When an O atom (bonded to 2 In, 1 Ga and 1 Zn; 3.04 Å from the defect) at an O vacancy holding one H (charge +1; as H on metal; the missing O was bonded to 1 Ga and 2 Zn; nearest metals Ga at 1.7 Å, Zn at 2.0 Å, Ga at 3.0 Å, Zn at 3.1 Å and Ga at 3.7 Å) in low-density a-InGaZnO4 model with ρ = 5.53 g·cm⁻³ is calculated with r2SCAN meta-GGA (remark: not checked against measurements; a learned potential made the glass; without the cell's charged background, about 0.2 eV higher per unit of positive charge; with the core hole its sign may differ), the initial-state O 1s core-level shift (CLS) from the mean O binding energy in the defect-free film is 0.39 eV and the defect-induced initial-state shift in the O 1s binding energy of the same atom is 0.16 eV.
When an O atom (bonded to 3 In and 1 Zn; 3.95 Å from the defect) at an O vacancy holding one H (charge +1; as H on metal; the missing O was bonded to 2 In and 1 Ga; nearest metals In at 2.1 Å, In at 2.4 Å, Zn at 2.6 Å, Ga at 2.7 Å and Zn at 3.1 Å) in a-InGaZnO (In:Ga:Zn = 2:1:1) is calculated with r2SCAN meta-GGA (remark: not checked against measurements; a learned potential made the glass; without the cell's charged background, about 0.2 eV higher per unit of positive charge; with the core hole its sign may differ), the initial-state O 1s core-level shift (CLS) from the mean O binding energy in the defect-free film is 0.01 eV and the defect-induced initial-state shift in the O 1s binding energy of the same atom is 0.00 eV.